Simulation summary

Calculations on interstitial C diffusion in hexagonal Ta5N6 (space group #193) (resting state: C_N + kicked-out N) with r²SCAN+rVV10 on rescaled r²SCAN geometries (remark: not checked against measurements; the real crystal is probably full of vacancies, unlike this ideal one) yield an energy barrier to diffusion parallel to the (001) plane uncorrected for zero-point vibrations of 3.23 eV and an activation energy for migration in the (001) plane including r2SCAN zero-point energy of 3.19 eV.
With PBEsol on rescaled r²SCAN geometries, we obtain for H migration by the interstitial mechanism in TiTaN2 (space group I41/amd) (remark: not checked against measurements; the real crystal is probably full of vacancies, unlike this ideal one; by separate channels that join only at a higher energy) an energy barrier to diffusion parallel to the (001) plane uncorrected for zero-point vibrations of 0.65 eV and an activation energy for migration in the (001) plane including r2SCAN zero-point energy of 0.54 eV.